- ordered InAs₀.₅P₀.₅ (No. 115): GGA-PBEsol length of lattice vector a 4.227 Å, cell length c 5.985 Å
- ordered SrZr₀.₅Ti₀.₅O₃ (No. 87): HSE03 calculated E_g 3.86 eV
- CGe₂Si₂Sn (No. 119): PET-OMAD-S (machine-learned potential) average volume per atom 18.8 Å^3/atom
- IrO₄Ti (No. 119), neutral Ti-on-Ir antisite defect (TiIr), 30-atom cell, μ_i = μ_i(pure element): PET-OMat-S (machine-learned potential) formation energy -7.71 eV
- CsInSe₃(010) surface (No. 14), film thickness 11.8 Å: GGA-PBEsol mean nearest-neighbour distance 2.708 Å, separation of the film's two opposite outermost atomic planes 10.68 Å, shortest interatomic distance 2.384 Å
- ordered Cs₀.₅K₀.₅F(110) surface (No. 123), film thickness 5.8 Å: RPBE (remark: doubtful: it includes the strain energy of another functional's geometry) specific surface energy 0.04 J/m²
- Al₂CuNi (No. 44): GGA-PBEsol electronic density of states near the Fermi level (within about 0.2 eV) 0.375 states/eV per atom, average band velocity magnitude at E_F 6.790 10⁵ m/s
- Si3GeO8 (P1): r2SCAN+D3(BJ)-ATM ε_s 3.5